Computed values

1. Cs3CrTe3 (P6_3/mcm): a learned potential, which relaxed it where DFT didn't equilibrium volume predicted by a machine-learned interatomic potential 44.11 Å^3/atom, energy of formation from structural optimisation using only a machine-learning force field -0.819 eV per atom, energy above hull after MLIP-only relaxation 105 meV/atom
2. HfZrB2Bi2 (P-3m1): the learned potential PET-MAD, at its own relaxed structure and not DFT's equilibrium volume predicted by a machine-learned interatomic potential 19.55 Å^3/atom, energy of formation from structural optimisation using only a machine-learning force field -0.641 eV per atom, energy above hull after MLIP-only relaxation 78 meV/atom
3. V9Si4B (Fmmm): a learned potential, which relaxed it where DFT didn't equilibrium volume predicted by a machine-learned interatomic potential 12.69 Å^3/atom, energy of formation from structural optimisation using only a machine-learning force field -0.502 eV per atom, energy above hull after MLIP-only relaxation 78 meV/atom
4. BaAlF5 (Pnma): a learned potential, which relaxed it where DFT didn't equilibrium volume predicted by a machine-learned interatomic potential 14.49 Å^3/atom, energy of formation from structural optimisation using only a machine-learning force field -4.088 eV per atom, energy above hull after MLIP-only relaxation 18 meV/atom
5. MnClF2 (Imma): a learned potential, which relaxed it where DFT didn't equilibrium volume predicted by a machine-learned interatomic potential 15.41 Å^3/atom, energy of formation from structural optimisation using only a machine-learning force field -2.115 eV per atom, energy above hull after MLIP-only relaxation 133 meV/atom
6. BaAg2CdSb2 (P2_1/m): the learned potential PET-MAD, at its own relaxed structure and not DFT's equilibrium volume predicted by a machine-learned interatomic potential 27.10 Å^3/atom, energy of formation from structural optimisation using only a machine-learning force field -0.488 eV per atom, energy above hull after MLIP-only relaxation 44 meV/atom
7. Cs4V3F10 (C2/m): the learned potential PET-OMATPES, at its own relaxed structure and not DFT's equilibrium volume predicted by a machine-learned interatomic potential 19.11 Å^3/atom, energy of formation from structural optimisation using only a machine-learning force field -3.012 eV per atom, energy above hull after MLIP-only relaxation 36 meV/atom
8. Th6Al11 (P-62m): the learned potential PET-MAD, at its own relaxed structure and not DFT's equilibrium volume predicted by a machine-learned interatomic potential 24.02 Å^3/atom, energy of formation from structural optimisation using only a machine-learning force field -0.392 eV per atom, energy above hull after MLIP-only relaxation 58 meV/atom